[r2SCAN] BaAg4As2 (P42/mnm), (001) surface, 6.4 Å film: average nearest-neighbor distance = 2.703 Å, distance between the top and bottom atomic planes of the slab = 4.806 Å, min. internuclear distance = 2.608 Å
[HSE06+D3] In4Ga2Te3Se3 (Cm), sheet, 2 layers: average nearest-neighbor distance = 2.631 Å, distance between the outermost atomic planes = 14.08 Å, average spacing between adjacent layers = 8.688 Å
[r2SCAN] tetragonal Fe₂Sc₃Mg (#123), (101) face, 11.9 Å thick layer: average nearest-neighbor distance = 2.709 Å, distance between the top and bottom atomic planes of the slab = 11.13 Å, min. internuclear distance = 2.536 Å
[r2SCAN] tetragonal Ag₅ZrSc₄ (#123), (110) face, 9.5 Å thick layer: average nearest-neighbor distance = 2.845 Å, distance between the top and bottom atomic planes of the slab = 7.385 Å, min. internuclear distance = 2.798 Å
[r2SCAN] tetragonal Zr₂Ge (#129), (100) face, 9.8 Å thick layer: average nearest-neighbor distance = 2.803 Å, distance between the top and bottom atomic planes of the slab = 8.367 Å, min. internuclear distance = 2.725 Å
[r2SCAN] WP4 (C2/c), (001) surface, 10.9 Å film: average nearest-neighbor distance = 2.232 Å, distance between the top and bottom atomic planes of the slab = 9.255 Å, min. internuclear distance = 2.190 Å
[r2SCAN] orthorhombic ordered In₀.₄Ga₀.₆As₀.₄Sb₀.₆ (#44), (010) face, 8.6 Å thick layer: average nearest-neighbor distance = 2.596 Å, distance between the top and bottom atomic planes of the slab = 7.589 Å, min. internuclear distance = 2.431 Å
[r2SCAN] cubic Ir₃Ru (#221), (111) face, 4.4 Å thick layer: average nearest-neighbor distance = 2.600 Å, distance between the top and bottom atomic planes of the slab = 2.098 Å, min. internuclear distance = 2.600 Å
[r2SCAN] tetragonal Rh₄VMg₃ (#123), (110) face, 4.3 Å thick layer: average nearest-neighbor distance = 2.516 Å, distance between the top and bottom atomic planes of the slab = 3.393 Å, min. internuclear distance = 2.350 Å
[r2SCAN] orthorhombic IrTiO₄ (#31), (010) face, 9.1 Å thick layer: average nearest-neighbor distance = 1.904 Å, distance between the top and bottom atomic planes of the slab = 8.678 Å, min. internuclear distance = 1.858 Å
[r2SCAN] orthorhombic IrBaAs₂ (#63), (001) face, 11.3 Å thick layer: average nearest-neighbor distance = 2.689 Å, distance between the top and bottom atomic planes of the slab = 9.210 Å, min. internuclear distance = 2.406 Å
[r2SCAN] rhombohedral AlCu₅AgPt (#160), (112̄0) face, 4.2 Å thick layer: average nearest-neighbor distance = 2.483 Å, distance between the top and bottom atomic planes of the slab = 2.487 Å, min. internuclear distance = 2.424 Å